First-principles data

| compound | symmetry | functional | result |
|---|---|---|---|
| orthorhombic Mg<sub>2</sub>PdAu<sub>5</sub> | Pbam, No. 55 | r²SCAN | mean Bader charge (Mg) 1.64 e; mean Bader charge (Pd) -0.39 e; mean Bader charge (Au) -0.58 e |
| monoclinic MnSnGeO<sub>5</sub> | C2/c, No. 15 | r²SCAN+U | mean Bader charge (Mn) 1.58 e; mean Bader charge (Sn) 2.62 e; mean Bader charge (Ge) 2.46 e; mean Bader charge (O) -1.33 e |
| triclinic C<sub>24</sub>H<sub>24</sub>Cl<sub>6</sub>Cu<sub>2</sub>N<sub>4</sub>O<sub>8</sub> | P-1, No. 2 | r²SCAN+rVV10 | mean Bader charge (N) -0.71 e; mean Bader charge (H) 0.09 e; mean Bader charge (Cu) 1.19 e; mean Bader charge (C) 0.39 e; mean Bader charge (O) -1.22 e; mean Bader charge (Cl) -0.19 e |
| monoclinic Ba<sub>2</sub>V<sub>2</sub>O<sub>7</sub> (barium divanadate) | C2/m, No. 12 | r²SCAN | mean Bader charge (Ba) 1.68 e; mean Bader charge (V) 2.26 e; mean Bader charge (O) -1.12 e |
| monoclinic C<sub>14</sub>H<sub>10</sub>N<sub>2</sub>O<sub>5</sub> | P2<sub>1</sub>, No. 4 | r²SCAN+rVV10 | mean Bader charge (C) 0.27 e; mean Bader charge (H) 0.19 e; mean Bader charge (O) -0.94 e; mean Bader charge (N) -0.48 e |
| rhombohedral La<sub>3</sub>ScAl<sub>8</sub> | R3m, No. 160 | r²SCAN | mean Bader charge (La) 1.06 e; mean Bader charge (Sc) 1.37 e; mean Bader charge (Al) -0.57 e |
| tetragonal La<sub>5</sub>Fe<sub>2</sub>Cu | I4/mcm, No. 140 | r²SCAN | mean Bader charge (La) 0.80 e; mean Bader charge (Fe) -1.19 e; mean Bader charge (Cu) -1.60 e |
| hexagonal IrB (iridium monoboride) | P6<sub>3</sub>/mmc, No. 194 | r²SCAN | mean Bader charge (Ir) -0.19 e; mean Bader charge (B) 0.19 e |
| monoclinic Ti<sub>4</sub>Nb<sub>5</sub>In<sub>2</sub> | C2/m, No. 12 | r²SCAN | mean Bader charge (Ti) 0.85 e; mean Bader charge (Nb) -0.31 e; mean Bader charge (In) -0.92 e |
| Ca6Ag2AuN | P21/c | r²SCAN | mean Bader charge (Ca) 1.33 e; mean Bader charge (Ag) -1.95 e; mean Bader charge (Au) -1.93 e; mean Bader charge (N) -2.13 e |
| orthorhombic V<sub>2</sub>Rh<sub>3</sub>Cu | Cmmm, No. 65 | r²SCAN | mean Bader charge (V) 1.17 e; mean Bader charge (Rh) -0.78 e; mean Bader charge (Cu) -0.02 e |
| cubic Ag<sub>3</sub>AuSeS | I2<sub>1</sub>3, No. 199 | r²SCAN | mean Bader charge (Ag) 0.38 e; mean Bader charge (Au) -0.04 e; mean Bader charge (Se) -0.47 e; mean Bader charge (S) -0.64 e |
| triclinic C<sub>8</sub>H<sub>12</sub>Cd<sub>2</sub>O<sub>11</sub> | P-1, No. 2 | r²SCAN+rVV10 | mean Bader charge (Cd) 1.45 e; mean Bader charge (H) 0.35 e; mean Bader charge (C) 0.85 e; mean Bader charge (O) -1.26 e |
| orthorhombic KSr<sub>2</sub>RuO<sub>5</sub> | Immm, No. 71 | r²SCAN | mean Bader charge (K) 0.85 e; mean Bader charge (Sr) 1.57 e; mean Bader charge (Ru) 2.09 e; mean Bader charge (O) -1.22 e |
| NiSi | Pmmn | r²SCAN | mean Bader charge (Ni) -0.43 e; mean Bader charge (Si) 0.43 e |
| orthorhombic Ca(VO)<sub>2</sub>(PO<sub>4</sub>)<sub>2</sub> | Fdd2, No. 43 | r²SCAN+U | mean Bader charge (Ca) 1.69 e; mean Bader charge (V) 2.22 e; mean Bader charge (P) 3.89 e; mean Bader charge (O) -1.39 e |
| tetragonal YSc<sub>4</sub> | I4/mmm, No. 139 | r²SCAN | mean Bader charge (Y) 0.47 e |
| triclinic Rb<sub>2</sub>SiTe<sub>2</sub>S | P-1, No. 2 | r²SCAN+rVV10 | mean Bader charge (Rb) 0.80 e; mean Bader charge (Si) 1.71 e; mean Bader charge (Te) -0.95 e; mean Bader charge (S) -1.42 e |
| CsNpCuPo3 | Cmcm | r²SCAN+rVV10 | mean Bader charge (Cs) 0.75 e; mean Bader charge (Np) 1.56 e; mean Bader charge (Cu) 0.10 e; mean Bader charge (Po) -0.80 e |
| cubic Sr<sub>4</sub>Sb<sub>6</sub>O<sub>19</sub> | I23, No. 197 | r²SCAN | mean Bader charge (Sr) 1.67 e; mean Bader charge (Sb) 3.08 e; mean Bader charge (O) -1.32 e |
| orthorhombic Ca<sub>2</sub>CuGe<sub>3</sub> | Fmmm, No. 69 | r²SCAN | mean Bader charge (Ca) 1.41 e; mean Bader charge (Cu) -0.41 e; mean Bader charge (Ge) -0.81 e |
| trigonal Cs<sub>2</sub>TlSb<sub>2</sub>Cl<sub>9</sub> | P-3m1, No. 164 | r²SCAN+rVV10 | mean Bader charge (Cs) 0.88 e; mean Bader charge (Tl) 0.83 e; mean Bader charge (Sb) 1.67 e; mean Bader charge (Cl) -0.66 e |
| tetragonal PtIn<sub>4</sub> | I4/mmm, No. 139 | r²SCAN | mean Bader charge (Pt) -1.28 e; mean Bader charge (In) 0.32 e |
| tetragonal Ca<sub>2</sub>CdN<sub>2</sub> | I4/mmm, No. 139 | r²SCAN | mean Bader charge (Ca) 1.46 e; mean Bader charge (Cd) 0.46 e; mean Bader charge (N) -1.69 e |